First-principles data

When the band of the bend of OH bonded to Si (mixed with the Si-O stretch of OH bonded to Si; 3 modes per cell) at the reacting site after the step O-H* + MoCl5 → O-MoCl4* + HCl on α-cristobalite SiO2(101) with a single-silanol density of 4.9 nm⁻² (1.6 nm² cell) is calculated with r2SCAN+rVV10 (remark: not checked against measurements; the product may have lower forms), the per-cell infrared absorption intensity for light polarized normal to the surface is 84 km/mol.

When the surface reaction CH3I_ads → CH3_ads + I_ads on tetragonal MoSi2(110) terminated by both Mo and Si atoms is calculated with rev-vdW-DF2 (remark: not checked against measurements), the reaction energy with each species adsorbed separately is -0.97 eV.

We ran HISS on a zinc-on-boron substitution in BN (boron nitride) in F-43m (net spin 1 μB at charge 0 and 0 μB at charge -1) (remark: this method missed its lab check) and found that its (0/-1) acceptor level above the valence band is 1.06 eV and its (0/-1) acceptor level below the conduction band is 5.59 eV.

We ran r2SCAN + T-matrix and Boltzmann transport on a B_i center in wurtzite gallium mononitride (charge +1, no free-carrier scattering, 1e20 defects/cm³) (remark: this method missed its lab check on dopants that give free carriers; the defect's scattering is probably a little low) and found that its average phonon-defect scattering rate at 1 THz is 0.10 ns⁻¹, its average phonon-defect scattering rate at 1.5 THz is 0.58 ns⁻¹, its average phonon-defect scattering rate at 2 THz is 2.3 ns⁻¹, its average phonon-defect scattering rate at 3 THz is 29 ns⁻¹, its average phonon-defect scattering rate at 4 THz is 120 ns⁻¹ and its average phonon-defect scattering rate at 6 THz is 51 ns⁻¹.

We ran r2SCAN+rVV10//rev-vdW-DF2 on the reaction AlH2(Me-amd)* → AlH(Me-amd)* + H* on Al-terminated NiAl(100) (Me-amd: N,N'-dimethylacetamidinate) (remark: this method puts whole depositions too far uphill) and found that its reaction energy with each species adsorbed separately is 0.20 eV.

We ran HSE06-D3(BJ)//r2SCAN+rVV10 on the reaction Ni* + F* + Zn(C2H5)2(g) → Ni(C2H5)* + ZnF(C2H5)(g) at a top Ni atom (originally bonded to 5 F) on NiF2 (110) (1.20 nm² cell) (remark: not checked against measurements) and found that its energy change on ligand uptake is 1.27 eV.

When one In atom on free-standing monolayer 1H-MoS2 with two S vacancies, one in each face and as close as they can be, at 4% biaxial tension (where it lands) is calculated with r2SCAN+rVV10, the net Bader charge of In is 0.52 e, the Hirshfeld moment on In is 0.01 Bohr magnetons, the total magnetization is 1 Bohr magnetons, the shortest In-S distance is 3.39 Å and the shortest In-Mo distance is 3.39 Å.

When P on Si's site near Si on Ni's site in orthorhombic dinickel silicide (Ni2Si) in Pnma, #62 (replacing one 4c Ni atom whose nearest neighbor is Si at 2.32 Å) is calculated with r2SCAN + defect scattering theory (remark: not checked against measurements), the orientationally averaged specific residual resistivity (dilute limit) is 28.1 μΩ cm per at.%, the dρ_0,a/dc (c → 0) is 27.6 μΩ cm per at.%, the Δρ0,b/c in the dilute limit is 23.0 μΩ cm per at.% and the specific residual resistivity along the c axis (dilute limit) is 33.8 μΩ cm per at.%.

We ran DD-RSH-CAM on Nb on Ga's site in GaAlSb2 in P-4m2 (an ordered alloy) and found that its only stable charge state is 0.00 e.

We ran rev-vdW-DF2 on SiH(CH3)3* dissociation into SiH(CH3)2* and CH3* on F-precovered Mo(110) (10.7 F/nm²) (1.12 nm² cell) (remark: this method missed its lab check on clean surfaces' barriers; the layer rearranges into a higher form than its reference, and a lower one may exist; the layer has a lower arrangement that the search missed; only an estimate, as no saddle converged) and found that its energy barrier for the surface reaction from the adsorbed initial state is 1.44 eV.

When C2H2* → 2 CH* on the Si-terminated HfSi(210) surface (b < c < a) is calculated with harmonic transition-state theory on rev-vdW-DF2 (remark: this method missed its lab check on barriers), the log₁₀ of the forward rate constant kf (s⁻¹) at 200 °C is 0.7, the log₁₀ of the forward rate constant kf (s⁻¹) at 300 °C is 2.9, the log₁₀ of the forward rate constant kf (s⁻¹) at 400 °C is 4.5, the log10 of the reverse rate constant in s⁻¹ at 300 °C, per site at unit coverages is 2.0 and the reactive sticking coefficient at 300 °C (log10) is 0.0.

We ran ωB97M-V/C-PCM//B3LYP-D4 on the aqueous cleavage of the Si-N bond of SiF3-N(SiH3)2 (a cluster model of silicon nitride) by F⁻ (1 further explicit water, etchant at 1 mol/L, associative path) (remark: this method missed its lab check; in ωB97M-V/SMD it lies below a neighboring minimum, so is no barrier from that side; with so few waters the separated reactants lie too high, so the etchant seems too reactive) and found that its ΔG_TS1 relative to the sum of the isolated reactants (Si–F bond making, T = 25 °C) is 33.3 kJ/mol.

We ran HSE06 on r2SCAN geometries on an O atom (bonded to 1 In and 2 Ga at 1.83 to 2.16 Å) in amorphous In-Ga oxide (In:Ga = 1:2) (defect-free, quenched sample 3) (remark: such values missed their lab check; a learned potential made the glass; the sign means little, as η is near 1) and found that its ¹⁷O quadrupolar coupling constant C_Q is 4.67 MHz.

We ran r2SCAN on HSE06 geometries on a Si_Al-Si_Al pair in theta-aluminium oxide (charge -1, spin 1/2, on the Al site with 4 O at a mean 1.77 Å and the Al site with 6 O at a mean 1.93 Å, about Cs symmetry, nucleus: O with 4 Al at 1.82 to 2.00 Å, 3.71 Å from the atom with the most spin, mean of 2 alike) (remark: this charge is never the stable one) and found that its ¹⁷O NQCC is -0.94 MHz and its net spin within the atom's Voronoi cell is 0.032 electrons.

When a B_In center in rhombohedral IGZO (ZnInGaO4) in R3m, #160 (ordered model, charge +3, 1 unpaired electron, B relaxed off the site) is calculated with DFT (r2SCAN), the interatomic distance between B and the closest of the oxygen atoms neighboring it or its unrelaxed position is 1.48 Å, the B–O bond-stretching force constant (closest O atom among the neighbours of B and of its original site) is 8.6 eV/Å², the interatomic distance from B to its 2nd nearest O among the neighbours of B and of its original site is 1.50 Å, the k_stretch(B–O) for the 2nd nearest O neighbouring B or its starting site is 7.8 eV/Å², the interatomic distance from B to its 3rd nearest O among the neighbours of B and of its original site is 1.50 Å and the longitudinal spring constant between boron and its 3rd nearest oxygen atom among the neighbors of its relaxed and initial positions is 7.1 eV/Å².

When a Tc_Al center in wurtzite aluminium nitride in P63mc, #186 (charge +1, spin 1/2, about Cs symmetry, nucleus: N with 3 Al at 1.90 to 1.92 Å and 1 Tc at 1.96 Å, 1.96 Å from the atom with the most spin, mean of 2 alike) is calculated with hybrid DFT (HSE06), the smallest-magnitude principal value of the ¹⁴N hyperfine tensor is 1.93 MHz, the nitrogen-14 hyperfine interaction tensor eigenvalue with the middle absolute value is -3.06 MHz, the principal ¹⁴N hyperfine coupling constant of largest magnitude is -4.40 MHz and the core-polarization correction to the ¹⁴N Fermi-contact hyperfine coupling is -0.60 MHz.